| crystal | symmetry | system | method | result |
|---|---|---|---|---|
| Hf₃Zr₃Al₆C₁₀ (hafnium zirconium aluminum carbide) | P3m1 | +4.5% (112̄0) biaxial strain, out-of-plane dimension fixed | r²SCAN | mean distance to the nearest neighbour 2.179 Å; shortest distance from Zr to its first shell of neighbours 2.338 Å; longest distance from Zr to its first shell of neighbours 2.651 Å |
| diopside (CaMgSi2O6) | C2/c | +2% biaxial strain in the (001) plane, other dimensions held | LDA | mean distance to the nearest neighbour 1.735 Å; shortest distance from Ca to its first shell of neighbours 2.321 Å; longest distance from Ca to its first shell of neighbours 2.756 Å |